DFT results

transition-state theory on r²SCAN+rVV10 (no better than guessing on published processes) run on bare Ru(0001) versus amorphous SiO2 with 4.1 F per nm², initial uptake of tricarbonyl(trimethylenemethane)ruthenium with no inhibitor, p_precursor = 10 Pa (remark: this method missed its lab check on sticking probabilities; first steps on ideal surfaces, not a film's selectivity; one patch of a glass that a learned potential made; the slab has a lower form; this approach missed its lab check on selectivity; uptake on Ru(0001) may be too high; uptake on fluorinated SiO2 may be too low) finished: log10 of the uptake rate on Ru(0001) over that on fluorinated SiO2 (150 °C) = 21.4, log10 of the uptake rate on Ru(0001) over that on fluorinated SiO2 (250 °C) = 18.0, log10 of the uptake rate on Ru(0001) over that on fluorinated SiO2 (350 °C) = 15.7